Computed values

Q: What does PET-OMAD-S (machine-learned potential) give for Ga$_2$PdPt$_3$Y$_2$ [P3m1]?
A: The shear modulus (Hill average) is 44.07 GPa, the Young's modulus (Hill average) is 118.5 GPa, the elastic constant C11 is 195.5 GPa, the elastic constant C12 is 118.0 GPa, the elastic constant C13 is 83.30 GPa and the elastic constant C33 is 189.9 GPa.

Q: What does SevenNet-l3i5 (machine-learned potential) give for CoFeMnNi [I$\bar{4}$m2]?
A: The shear modulus (Hill average) is 78.24 GPa, the Young's modulus (Hill average) is 207.9 GPa, the elastic constant C11 is 273.5 GPa, the elastic constant C12 is 186.6 GPa, the elastic constant C13 is 177.3 GPa and the elastic constant C33 is 215.4 GPa.
Measurements on CoFeMnNi (Fm-3m) find a shear modulus of 77 GPa (polycrystal).

Q: What does PET-OMat-S (machine-learned potential) give for N$_4$TiWZr$_2$ [C2/m]?
A: The shear modulus (Hill average) is 129.5 GPa, the Young's modulus (Hill average) is 335.9 GPa, the Poisson's ratio (Hill average) is 0.296, the longitudinal speed of sound in a polycrystal is 7.090 km/s, the transverse speed of sound in a polycrystal is 3.813 km/s and the elastic Debye temperature is 570.7 K.

Q: What does r2SCAN give for CsAcSe2 [P63/mmc]?
A: The shear modulus (Hill average) is 17.08 GPa, the Young's modulus (Hill average) is 43.30 GPa, the elastic constant C11 is 56.85 GPa, the elastic constant C12 is 21.27 GPa and the elastic constant C13 is 18.44 GPa.

Task: estimate the HSE06 result for Li$_2$SiTe$_3$ [Imm2] (remark: doubtful: the cell is unstable against strain in DFT).
Answer: shear modulus (Hill average) 8.92 GPa, Young's modulus (Hill average) 23.96 GPa, Poisson's ratio (Hill average) 0.343, longitudinal speed of sound in a polycrystal 3.050 km/s, transverse speed of sound in a polycrystal 1.491 km/s and elastic Debye temperature 161.7 K

Q: What does PET-OMAD-S (machine-learned potential) give for Hf3ScP4 [P3m1]?
A: The shear modulus (Hill average) is 71.47 GPa, the Young's modulus (Hill average) is 181.9 GPa, the elastic constant C11 is 188.1 GPa, the elastic constant C12 is 89.68 GPa, the elastic constant C13 is 106.7 GPa and the elastic constant C33 is 225.7 GPa.

Q: What does r2SCAN give for Br$_4$CdTi$_2$ [C2/m]?
A: The shear modulus (Hill average) is 8.73 GPa, the Young's modulus (Hill average) is 21.93 GPa, the Poisson's ratio (Hill average) is 0.257, the longitudinal speed of sound in a polycrystal is 2.490 km/s, the transverse speed of sound in a polycrystal is 1.425 km/s and the elastic Debye temperature is 153.2 K.

Task: estimate the MACE-MPA-0 (machine-learned potential) result for CrGeO$_4$ [P$\bar{4}$2$_1$m].
Answer: shear modulus (Hill average) 96.86 GPa, Young's modulus (Hill average) 249.7 GPa, elastic constant C11 255.8 GPa, elastic constant C12 164.5 GPa, elastic constant C13 131.9 GPa and elastic constant C33 432.5 GPa

Task: estimate the MACE-MPA-0 (machine-learned potential) result for SiTiZr [Pnma].
Answer: shear modulus (Hill average) 73.68 GPa, Young's modulus (Hill average) 186.9 GPa, Poisson's ratio (Hill average) 0.268, longitudinal speed of sound in a polycrystal 6.636 km/s, transverse speed of sound in a polycrystal 3.736 km/s and elastic Debye temperature 476.4 K

Task: estimate the PET-OMat-S (machine-learned potential) result for CaIrNi [Imma].
Answer: shear modulus (Hill average) 59.67 GPa, Young's modulus (Hill average) 154.9 GPa, Poisson's ratio (Hill average) 0.298, longitudinal speed of sound in a polycrystal 4.639 km/s, transverse speed of sound in a polycrystal 2.489 km/s and elastic Debye temperature 323.6 K

Task: estimate the MACE-MPA-0 (machine-learned potential) result for Al$_5$TiZn$_2$ [C2/m] (remark: doubtful).
Answer: shear modulus (Hill average) 29.55 GPa, Young's modulus (Hill average) 79.78 GPa, Poisson's ratio (Hill average) 0.350, longitudinal speed of sound in a polycrystal 5.492 km/s, transverse speed of sound in a polycrystal 2.637 km/s and elastic Debye temperature 355.4 K

Task: estimate the PBEsol result for Ge$_6$SSe$_6$Sn [R3m].
Answer: shear modulus (Hill average) 29.99 GPa, Young's modulus (Hill average) 74.65 GPa, elastic constant C11 112.5 GPa, elastic constant C12 24.62 GPa, elastic constant C13 31.66 GPa and elastic constant C33 56.57 GPa

Q: What does EAM (force field) give for Ni$_3$Pt$_2$ [I4/mmm]?
A: The shear modulus (Hill average) is 56.72 GPa, the Young's modulus (Hill average) is 155.3 GPa, the elastic constant C11 is 287.3 GPa, the elastic constant C12 is 141.7 GPa, the elastic constant C13 is 178.9 GPa and the elastic constant C33 is 211.8 GPa.

Q: What does PET-OMAD-S (machine-learned potential) give for Cd$_3$InPd$_{18}$Ta$_2$ [I4mm]?
A: The shear modulus (Hill average) is 64.34 GPa, the Young's modulus (Hill average) is 171.3 GPa, the elastic constant C11 is 283.7 GPa, the elastic constant C12 is 89.73 GPa, the elastic constant C13 is 139.7 GPa and the elastic constant C33 is 216.7 GPa.

Task: estimate the SevenNet-0 (machine-learned potential) result for Pd3Au8 [C2/m].
Answer: shear modulus (Hill average) 21.42 GPa, Young's modulus (Hill average) 61.20 GPa, Poisson's ratio (Hill average) 0.429, longitudinal speed of sound in a polycrystal 3.227 km/s, transverse speed of sound in a polycrystal 1.141 km/s and elastic Debye temperature 149.0 K

Q: What does PET-OMat-S (machine-learned potential) give for I$_6$InMnSnTl [R3]?
A: The shear modulus (Hill average) is 5.81 GPa, the Young's modulus (Hill average) is 15.64 GPa, the elastic constant C11 is 23.57 GPa, the elastic constant C12 is 14.05 GPa, the elastic constant C13 is 12.84 GPa and the elastic constant C33 is 25.70 GPa.

Task: estimate the EAM (force field) result for MgPt$_4$Ti$_3$ [R$\bar{3}$m].
Answer: shear modulus (Hill average) 27.96 GPa, Young's modulus (Hill average) 79.48 GPa, elastic constant C11 251.2 GPa, elastic constant C12 142.1 GPa, elastic constant C13 115.2 GPa and elastic constant C33 269.6 GPa

Task: estimate the r2SCAN result for AsIn$_6$Sb$_5$ [Pmm2].
Answer: shear modulus (Hill average) 22.68 GPa, Young's modulus (Hill average) 58.19 GPa, Poisson's ratio (Hill average) 0.283, Vickers hardness (empirical estimate) 3.425 GPa, longitudinal speed of sound in a polycrystal 3.667 km/s and transverse speed of sound in a polycrystal 2.018 km/s

Q: What does PET-OMat-S (machine-learned potential) give for HfNi6Ge6 [P6/mmm]?
A: The shear modulus (Hill average) is 57.89 GPa, the Young's modulus (Hill average) is 153.3 GPa, the elastic constant C11 is 202.3 GPa, the elastic constant C12 is 106.8 GPa, the elastic constant C13 is 96.79 GPa and the elastic constant C33 is 319.7 GPa.

Q: What does PET-OMat-S (machine-learned potential) give for MgZnMo2N4 [P-3m1]?
A: The shear modulus (Hill average) is 119.4 GPa, the Young's modulus (Hill average) is 308.4 GPa, the elastic constant C11 is 492.2 GPa, the elastic constant C12 is 158.7 GPa, the elastic constant C13 is 87.24 GPa and the elastic constant C33 is 569.5 GPa.

Task: estimate the PET-OMat-S (machine-learned potential) result for DyNbO4 [C2/c].
Answer: shear modulus (Hill average) 55.44 GPa, Young's modulus (Hill average) 146.4 GPa, Poisson's ratio (Hill average) 0.321, longitudinal speed of sound in a polycrystal 5.494 km/s, transverse speed of sound in a polycrystal 2.823 km/s and elastic Debye temperature 403.4 K

Task: estimate the PBEsol result for Al$_4$AsNP$_2$ [Pmm2].
Answer: shear modulus (Hill average) 49.16 GPa, Young's modulus (Hill average) 126.2 GPa, Poisson's ratio (Hill average) 0.284, Vickers hardness (empirical estimate) 7.424 GPa and longitudinal speed of sound in a polycrystal 7.350 km/s

Task: estimate the PET-OMat-S (machine-learned potential) result for NbTaGe [P4/nmm].
Answer: shear modulus (Hill average) 45.81 GPa, Young's modulus (Hill average) 126.2 GPa, elastic constant C11 218.2 GPa, elastic constant C12 203.4 GPa, elastic constant C13 91.88 GPa and elastic constant C33 335.1 GPa

Q: What does PET-OMat-S (machine-learned potential) give for CsRbZn2SbP [P-3m1]?
A: The shear modulus (Hill average) is 17.59 GPa, the Young's modulus (Hill average) is 43.25 GPa, the elastic constant C11 is 72.51 GPa, the elastic constant C12 is 19.31 GPa, the elastic constant C13 is 8.71 GPa and the elastic constant C33 is 37.30 GPa.

Task: estimate the r2SCAN+rVV10 result for beryllium selenide [P$\bar{3}$m1].
Answer: shear modulus (Hill average) 20.95 GPa, Young's modulus (Hill average) 52.70 GPa, elastic constant C11 142.0 GPa, elastic constant C12 38.07 GPa and elastic constant C13 5.11 GPa

Task: estimate the PET-MAD-S 1.6 (machine-learned potential) result for Ag$_9$Li [Pmmm].
Answer: shear modulus (Hill average) 29.24 GPa, Young's modulus (Hill average) 77.93 GPa, Poisson's ratio (Hill average) 0.333, longitudinal speed of sound in a polycrystal 3.515 km/s, transverse speed of sound in a polycrystal 1.760 km/s and elastic Debye temperature 227.7 K

Q: What does MACE-MPA-0 (machine-learned potential) give for Ni$_2$Sn$_3$ [P$\bar{3}$m1]?
A: The shear modulus (Hill average) is 9.69 GPa, the Young's modulus (Hill average) is 27.97 GPa, the elastic constant C11 is 118.0 GPa, the elastic constant C12 is 76.77 GPa, the elastic constant C13 is 73.89 GPa and the elastic constant C33 is 77.86 GPa.

Q: What does SG4 give for Hg$_2$SSeTl$_4$ [P2/m]?
A: The shear modulus (Hill average) is 9.28 GPa, the Young's modulus (Hill average) is 24.09 GPa, the Poisson's ratio (Hill average) is 0.298, the longitudinal speed of sound in a polycrystal is 1.813 km/s, the transverse speed of sound in a polycrystal is 0.973 km/s and the elastic Debye temperature is 106.3 K.

Task: estimate the EAM (force field) result for Pt$_4$TiZr$_3$ [Pmmm].
Answer: shear modulus (Hill average) 28.11 GPa, Young's modulus (Hill average) 79.61 GPa, Poisson's ratio (Hill average) 0.416, longitudinal speed of sound in a polycrystal 4.023 km/s, transverse speed of sound in a polycrystal 1.526 km/s and elastic Debye temperature 193.3 K

Task: estimate the r2SCAN result for CoNbV$_4$ [F$\bar{4}$3m] (remark: doubtful).
Answer: shear modulus (Hill average) 54.93 GPa, Young's modulus (Hill average) 149.4 GPa, elastic constant C11 248.7 GPa, elastic constant C12 142.1 GPa, elastic constant C44 56.04 GPa and Poisson's ratio (Hill average) 0.360

Task: estimate the MACE-MPA-0 (machine-learned potential) result for RuTa$_5$ [Cmmm].
Answer: shear modulus (Hill average) 77.25 GPa, Young's modulus (Hill average) 209.7 GPa, Poisson's ratio (Hill average) 0.357, longitudinal speed of sound in a polycrystal 4.650 km/s, transverse speed of sound in a polycrystal 2.193 km/s and elastic Debye temperature 283.9 K

Q: What does PET-MAD-S 1.6 (machine-learned potential) give for AlCa$_2$LiSe$_4$ [I$\bar{4}$]?
A: The shear modulus (Hill average) is 9.97 GPa, the Young's modulus (Hill average) is 27.30 GPa, the elastic constant C11 is 50.68 GPa, the elastic constant C12 is 32.71 GPa, the elastic constant C13 is 31.07 GPa and the elastic constant C33 is 34.34 GPa.